Computed values

crystal  case  method  remark  CBM of PtS2 relative to the CBM of the polar layer [eV]  conduction-band minimum (CBM) energy of PtS2, with the vacuum level below the polar layer set to zero [eV]
monolayer of PtS2 atop a polar Al2Te3 monolayer isostructural with α-In2Se3  2×2/√3×√3 interface, twist θ = 30°, polar sheet strained to commensurability, its P toward PtS2, contact on its CN = 4 side  HSE06 on r2SCAN+rVV10 geometries  not checked against measurements  -1.158  -5.681